Simulation summary

r2SCAN+SOC gives a neutral Au vacancy in Ti2Au (I4/mmm) (27-atom cell, Ti-rich) (remark: doubtful: it includes the strain energy of another functional's geometry) a formation energy of 0.89 eV.
DFT (r2SCAN) gives Hg2CdZn3S6 (P1) a transverse speed of sound in a polycrystal of 2.066 km/s and an elastic Debye temperature of 244.9 K.
AM05 gives an Y dopant on a La site (Y_La) in RuLaBa2O6 (R-3) (1/4 substitution) (remark: not the ground state; doubtful: the moment doesn't fit the electron count, so bands are partly filled on this k-mesh) a net spin moment of the cell of 8.41 μB and a largest spin moment on one atom of 1.735 μB.
hybrid DFT (HSE06) predicts that PdPbF6 (R-3m) has a volume of 13.7 Å³ per atom.
DFT (PBEsol) predicts that SnSrS2 (Pmn2_1) has a lattice constant a of 4.142 Å, a lattice constant b of 11.78 Å, a lattice constant c of 4.173 Å, a density of 4.410 g/cm³, a mean distance to the nearest neighbour of 2.858 Å and a shortest distance between two atoms of 2.782 Å.
DFT (r2SCAN) predicts that ZrMnZn3Cu (R3m) has a volume of 14.7 Å³ per atom.
DFT-LDA gives Se substituting for Br in CsGeBiBr6 (P312) (1 in 18) a net spin moment of the cell of 1 μB and a largest spin moment on one atom of 0.268 μB.
SevenNet-l3i5 (machine-learned potential) predicts that ZnGa2Se2S2 (P-42m) has a bulk modulus of 45 GPa.
SevenNet-0 (machine-learned potential) predicts that the neutral N self-interstitial (N_i) in SnTi4N2O (P-6m2) (32-atom host supercell, chemical potentials taken from the elemental phases) has a formation energy of 0.26 eV.
DFT (r2SCAN) predicts that Fe substituting for Ni (site 2 of 4) in Pd3Ni7 (P-6m2) (4.76% Fe) has a lattice constant a of 2.597 Å, a lattice constant c of 20.79 Å, a mean distance from the doped site to its 12 nearest neighbours of 2.535 Å and a change in volume per atom of 0.021 %.
HISS gives a neutral Pd monovacancy (V_Pd) (next to 6 Bi) in Bi3Pd2Ba (R-3m) (24 atoms per supercell) a density of states within about 0.4 eV of the Fermi level of 0.295 states/eV per atom.
DFT (r2SCAN) gives a neutral O interstitial defect (O_i) in PtRhYSi2 (I-4m2) (25 atoms per supercell) a largest shift of a host atom of 0.420 Å.
r2SCAN+rVV10 gives a Fe dopant on a Mn site (Fe_Mn) in MnCaSrSe3 (Cmcm) (1/6 substitution) (remark: not the ground state) a net spin moment of the cell of 29 μB and a largest spin moment on one atom of 4.315 μB.
DFT (PBEsol) predicts that a Ti dopant on a Sc site (Ti_Sc) (8-fold site) in GaZn2Sc3 (P-3m1) (1/18 substitution) has a substitution energy of 0.54 eV.
DFT-LDA predicts that the (110) surface of Ti5Rh4Pd (P4/mmm) (8.2 Å film) has a work function of 4.04 eV.
DFT (r2SCAN) gives Cu2Pd9Mg (P4/mmm) a density of states within about 0.4 eV of the Fermi level of 0.847 states/eV per atom.
DFT (r2SCAN) predicts that Ba6NO3F2 (C2/m) has a formation energy of -2.52 eV per atom.
DFT (r2SCAN) predicts that CoCrB (Fmmm) has a magnetic moment of 0.51 μB per atom.
revTPSS predicts that the neutral Rb self-interstitial (Rb_i) in AgNaRbSb (P2_1/m) (32 atoms per supercell) has a theoretical widest gap near the Fermi level of 0.728 eV and a theoretical gap between filled and empty levels of 0.000 eV.
DFT (r2SCAN) gives an Al dopant on a Zn site (Al_Zn) (8-fold site) in Zn4CoSc5 (P4/mmm) (1/16 substitution) (remark: doubtful) a net spin moment of the cell of 2.201 μB.
HISS predicts that a Rh dopant on a Ni site (Rh_Ni) in NiRb3O2 (P4_2/mnm) (1/4 substitution) has a theoretical widest gap near the Fermi level of 3.133 eV, a theoretical gap between filled and empty levels of 3.133 eV, a net spin moment of the cell of 5 μB and a largest spin moment on one atom of 1.302 μB.
DFT (PBEsol) gives a neutral Pd antisite on the Se site (Pd_Se) (3-fold site) in a sheet of Pd2Se3 (20-atom cell, Pd-rich growth conditions) a formation energy of 1.46 eV.
DFT (PBEsol) predicts that AlRuO4 (P2_1/c) has a density of states within about 0.4 eV of the Fermi level of 0.559 states/eV per atom, a spin polarisation near the Fermi level of -18.02 % and a largest spin moment on one atom of 0.397 μB.
DFT (PBEsol) gives a Sb dopant on a Hf site (Sb_Hf) in B1 hafnium carbide (1/16 substitution) a density of states within about 0.4 eV of the Fermi level of 0.174 states/eV per atom.
HSEsol gives a neutral La monovacancy (V_La) (13-fold site) in La3GeN (C2/m) (30 atoms per supercell) a density of states within about 0.4 eV of the Fermi level of 0.492 states/eV per atom.
DFT-LDA gives Al2Si2S5O (Cm) (remark: doubtful) an electron effective mass of 0.45 electron masses.
TPSS gives Sb substituting for Sn in MgRuIrSn (F-43m) (25% Sb) a density of states within about 0.4 eV of the Fermi level of 0.275 states/eV per atom.
hybrid DFT (HSE06) predicts that Al2ZnNi2 (P-3m1) (remark: doubtful: it includes the strain energy of another functional's geometry) has a formation energy of -0.46 eV per atom.
DFT (r2SCAN) predicts that a Zr dopant on a La site (Zr_La) in La2LiO3H (Immm) (5.56% Zr doping) has a lattice constant a of 3.548 Å, a lattice constant b of 3.751 Å, a lattice constant c of 12.87 Å, a mean distance from the doped site to its 9 nearest neighbours of 2.406 Å and a change in volume per atom of -1.384 %.
MS-PBEl gives Ga2SiTe (I-42d) an electron effective mass of 0.17 electron masses.
DFT (PBEsol) predicts that NiIr2 (001) (Pnma) (film thickness 15.8 Å) has a density of states within about 0.2 eV of the Fermi level of 1.518 states/eV per atom.
DFT (r2SCAN) gives MgCa2O3 (001) (Immm) (film thickness 9.8 Å) a surface energy of 1.59 J/m².